Calculated properties

Task: estimate the MPB, on r2SCAN with the gap of HSE06 result for stishovite (SiO2) (P42/mnm).
Answer: shortest wavelength with anomalous dispersion in a waveguide 414 nm

Task: estimate the PBEsol, with the gap widened to HSE06's result for 1T-SnSe2 (P-3m1) (carriers: holes).
Answer: high-frequency dielectric constant with the band gap corrected to the HSE06 value 11.4 and static permittivity εs (HSE06-corrected band gap) 21.0

Task: estimate the phonons alone in PBEsol, with the spins held in order, at 300 K result for rhombohedral CoCuNi2 (R-3m, #166).
Answer: phonon contribution to the electrical resistivity at 300 K 2.34 μΩ cm and mean free path of conduction electrons at 300 K limited by lattice vibrations alone 56.1 nm

Task: estimate the DFT (r2SCAN) result for the (10-11) trigonal Au2CuTaTe4 surface (P31, #144) (remark: may be polar).
Answer: surface formation energy 0.41 J/m²

Q: What does r2SCAN with the gap of HSE06, with independent particles give for Ag3Ge5P6 (I-43m)?
A: The film k at 365 nm is 2.39 and the refractive index n of the film at 365 nm is 4.31.

Task: estimate the r2SCAN+U result for LaCu2CmO4 (R-3m).
Answer: shear modulus G 27 GPa and Young's modulus 75 GPa

Q: What does a thermal average over PBEsol's bands (fitted to HSE06's) give for Th3P4-type titanium(IV) nitride (I-43d, #220) (carriers: electrons)?
A: The HSE06 conductivity effective mass of electrons is 0.463 mₑ.

Q: What does a thermal average over PBEsol's bands (fitted to HSE06's, with spin-orbit coupling) give for tetragonal Cd2GeP4Si (I-4, #82) (carriers: holes)?
A: The hole conductivity effective mass (HSE06 bands) is 0.462 mₑ.